Simulation summary

We ran PBEsol on Pb2S2SnTe [P-3m1, #164] and found that its volume is 27 Å³ per atom.

We ran HSE06 on a neutral La vacancy (next to 1 Sb, 3 Se and 2 Sn) in La4SnSbSe2 [P2/m] (32-atom cell) and found that its density of states within about 0.4 eV of the Fermi level is 0.269 states/eV per atom.

When Ca2Sc2AlZn7 [Cmm2] (close pair) is calculated with HISS (remark: doubtful: the average over energy may be far from the value at the Fermi level itself, and can even change the other way), the density of states within about 0.4 eV of the Fermi level is 0.359 states/eV per atom.

When Fe2Pd3Pt4 [C2/m, #12] is calculated with PBEsol, the energy of formation is -0.1 eV per atom.